First-principles data

With PBEsol ΔSCF on r²SCAN+rVV10 geometries, we obtain for a surface Hf atom (bonded to 3 O and 3 F, and to O of the adsorbate; 2.7 Å below the adsorbate-free surface's top heavy atom) beside intact adsorbed EtOH on non-crystalline HfO2 carrying 6.7 fluorine atoms per nm² of surface (surface concentration Γ = 0.84 nm⁻²) (remark: its lab check passed, but had no case like this; one small patch, and a learned potential made the glass; the surface is metastable, as it has a lower form; its calibration, in a metal, may not carry over; a bond of the surface opens; less sure for a transition metal in a compound) a Hf 4f7/2 BE (vs. E_vac of the adsorbate-free surface, one-point calibration to experiment) of 22.18 eV.